Q: What does DD-r²SCANH with spin-orbit coupling give for tetragonal rubidium thallium bromide RbTlBr$_{4}$ (I4$_{1}$/a)?
A: The offset of the lowest direct gap above the band gap computed with DD-r²SCANH is 0.00 eV.

Q: What does r²SCAN give for orthorhombic zirconium titanium nitride Zr$_{5}$TiN$_{2}$ (Pmma)?
A: The calculated electronic band gap is 0.00 eV.